AlBNAs [R3m] / PBEsol / B_0 153 GPa
MgYInCu [F-43m] / PBEsol / B_0 68 GPa